First-principles data

Compound & Space group & System & Theory & Result \\
\hline
WMo2Ge4Si2 & Fmm2 & (110) surface, 8.0 Å film & DFT-LDA & WF 4.94 eV \\
NbSiC2 & Pmn21 & (100) surface, 9.5 Å film & r2SCAN+D3(BJ)-ATM & electronic density of states near the Fermi level (within about 0.2 eV) 0.265 states/eV per atom \\